DFT results

crystal  system  functional  result
gaseous NbF4(OEt)  -  PBE0-D3(BJ)  minimum Nb-F distance from the central atom to a ligand 1.857 Å; upper end of the range of central Nb to ligand F distances 1.878 Å; r(Nb-O) between the central atom and the ligand 1.808 Å; intrinsic atomic orbital charge on the central Nb 2.10 e; Bader charge of the central Nb atom 3.06 e
gaseous NbF4Cl⁺  doublet, cation of: chlorotetrafluoroniobium  ωB97X-D3(BJ)  center-to-ligand d$_{min}$(Nb–F) 1.790 Å; maximum Nb–F distance (central atom to ligand) 1.803 Å; Nb-Cl internuclear distance 2.776 Å; narrowest Cl–Nb–F angle 75 deg; largest chlorine–niobium–fluorine bond angle 176 deg; smallest angle subtended at niobium by two bonded fluorine atoms 101 deg
gaseous NbF5(PH3)  name: pentafluoro(phosphine)niobium  ωB97X-D3(BJ)  center-to-ligand d$_{min}$(Nb–F) 1.841 Å; maximum Nb–F distance (central atom to ligand) 1.872 Å; Nb-P internuclear distance 2.754 Å; smallest angle subtended at niobium by two bonded fluorine atoms 88 deg; largest fluorine–niobium–fluorine bond angle 160 deg; narrowest F–Nb–P angle 79 deg
gaseous NbF5(C2H4)  -  PBE0-D3(BJ)  minimum Nb-F distance from the central atom to a ligand 1.826 Å; upper end of the range of central Nb to ligand F distances 1.858 Å; r(Nb-C) between the central atom and the ligand 2.906 Å; intrinsic atomic orbital charge on the central Nb 2.17 e; Bader charge of the central Nb atom 3.10 e
gaseous NbF4I  -  PBE0-D3(BJ)  minimum Nb-F distance from the central atom to a ligand 1.835 Å; upper end of the range of central Nb to ligand F distances 1.861 Å; r(Nb-I) between the central atom and the ligand 2.620 Å; intrinsic atomic orbital charge on the central Nb 1.91 e; Bader charge of the central Nb atom 2.85 e
gaseous NbF5(SMe2)  -  PBE0-D3(BJ)  minimum Nb-F distance from the central atom to a ligand 1.842 Å; upper end of the range of central Nb to ligand F distances 1.880 Å; r(Nb-S) between the central atom and the ligand 2.733 Å; intrinsic atomic orbital charge on the central Nb 2.10 e; Bader charge of the central Nb atom 3.09 e
gaseous NbF5(NH3)⁻  doublet, anion of: amminepentafluoroniobium  ωB97X-D3(BJ)  center-to-ligand d$_{min}$(Nb–F) 1.930 Å; maximum Nb–F distance (central atom to ligand) 1.998 Å; Nb-N internuclear distance 2.343 Å; smallest angle subtended at niobium by two bonded fluorine atoms 89 deg; largest fluorine–niobium–fluorine bond angle 174 deg; narrowest F–Nb–N angle 79 deg
gaseous NbF4Br  -  PBE0-D3(BJ)  minimum Nb-F distance from the central atom to a ligand 1.834 Å; upper end of the range of central Nb to ligand F distances 1.861 Å; r(Nb-Br) between the central atom and the ligand 2.404 Å; intrinsic atomic orbital charge on the central Nb 1.97 e; Bader charge of the central Nb atom 2.93 e
gaseous NbF4(OtBu)  -  PBE0-D3(BJ)  minimum Nb-F distance from the central atom to a ligand 1.858 Å; upper end of the range of central Nb to ligand F distances 1.874 Å; r(Nb-O) between the central atom and the ligand 1.806 Å; intrinsic atomic orbital charge on the central Nb 2.10 e; Bader charge of the central Nb atom 3.05 e
gaseous NbF5(CO)⁻  doublet, anion of: carbonylpentafluoroniobium  ωB97X-D3(BJ)  center-to-ligand d$_{min}$(Nb–F) 1.912 Å; maximum Nb–F distance (central atom to ligand) 1.965 Å; Nb-C internuclear distance 2.254 Å; narrowest C–Nb–F angle 78 deg; largest carbon–niobium–fluorine bond angle 180 deg; smallest angle subtended at niobium by two bonded fluorine atoms 87 deg